Computed values

| Formula | Symmetry | Case | Theory | Remark | Result |
|---|---|---|---|---|---|
| SiC | #216 | interstitial Na at the core of the 30° Shockley partial dislocation with Si core atoms, Burgers vector 1/6⟨112⟩, line along ⟨110⟩, glide plane (111), core structure: glide set, with its core atoms paired along the line, one defect per 12.3 Å of line | HSE06 on r2SCAN geometries | the same calculation in r2SCAN missed its lab check in Si | Eb to the dislocation (Eb > 0 attractive), EF − E_VBM = 0.77 eV 3.91 eV; Eb to the dislocation (Eb > 0 attractive), EF − E_VBM = 2.23 eV 3.91 eV |
| dissociation of adsorbed MoCl5 into adsorbed MoCl4 and Cl on Al-precovered Mo(110) (14.3 Al atoms per nm²) | - | slab cell with a surface area of 1.12 nm² | RPBE//rev-vdW-DF2 | it may split as it lands; the top lies below the separated reactants or products | activation energy from the adsorbed reactant -0.01 eV |
| amorphous ternary oxide containing gallium and zinc in a mole ratio of 5 to 1 | - | Ga atom (bonded to 5 O; 3.98 Å from the defect) at an O vacancy (charge +2; the missing O was bonded to 2 Ga and 1 Zn; nearest metals Zn at 2.2 Å, Ga at 2.4 Å, Ga at 2.9 Å, Zn at 3.3 Å and Ga at 3.3 Å) | r²SCAN | such values missed their lab check; a learned potential made the glass; includes a lasting rearrangement of the glass | NQCC C_Q for Ga-71 7.3 MHz; EFG asymmetry parameter η 0.69 |
| Si2N2O | Cmc21 | Ni on Si's site, charge 0, spin 2, about C1 symmetry, nucleus: N with 2 Si at 1.75 to 1.76 Å and 1 Ni at 1.90 Å, 1.9 Å from the atom with the most spin | r2SCAN on HSE06 geometries | in a test radical the isotropic part was over 25% off the all-electron value | ¹⁴N isotropic hyperfine coupling constant 19.1 MHz; axial part b of the ¹⁴N hyperfine interaction (A∥ = a_iso + 2b) 6.21 MHz |
| P6₃mc phase of ZnO with 2.08% of its zinc atoms replaced by cerium (8.8×10²⁰ cm⁻³) | - | neutral dopant array, unrelaxed cell (undoped r2SCAN lattice), site symmetry m, SOC off | LAK on r2SCAN geometries | the same calculation in HSE06 missed its lab check; another form is close in energy, and other methods may prefer it; the relaxation didn't fully converge | increase in the optical gap ΔEg,opt (undoped host, rigid bands, equal electron density) 1.140 eV; optical effective mass for the same electron doping modeled by a rigid Fermi-level shift in the undoped host 0.438 m_0; unscreened plasma frequency ħω_p (rigid-band model of the undoped host, same electron density) 1.67 eV |
| (110) face of bare copper | - | ordered monolayer of the carboxylic acid C7H6O2 (R-COOH → RCOO* + ½ H2, R = phenyl), coverage 4.46 molecules nm⁻², 2 per surface cell | rev-vdW-DF2 | not checked against measurements; a thicker slab binds a little more weakly | monolayer formation energy per molecule from the uncoated substrate and the vapor (negative values favorable) -1.48 eV; area-normalised energy of reaction between the uncoated substrate and the vapour (negative when exothermic) -6.6 eV/nm² |
| TS of the protolysis AlH(CH3)2(g) + (CH3)2NNH2(g) → Al(CH3N(CH3)NH)(CH3)2(g) + H2(g) | - | on the singlet potential energy surface | ωB97X-D3(BJ) | - | modulus of the imaginary frequency ω‡ 1264 1/cm; bond length d_Al–H of the additional bond between the two reacting species 1.80 Å; Mayer bond order (MBO) of the additional Al–H bond linking the reactants 0.23; total Hirshfeld charge of the reactant 1 fragment -0.01 e |
| amorphous ternary oxide containing gallium and zinc in a mole ratio of 2 to 1 | - | Ga atom (bonded to 5 O; 3.86 Å from the defect) at interstitial H (charge -1; as H on metal; nearest metals Zn at 1.7 Å, Ga at 1.7 Å, Ga at 3.2 Å, Ga at 3.3 Å and Ga at 3.4 Å) | HSE06 on r2SCAN geometries | such values missed their lab check; a learned potential made the glass; usually not the lowest form at this charge; includes a lasting rearrangement of the glass | NQCC C_Q for Ga-71 -12.3 MHz |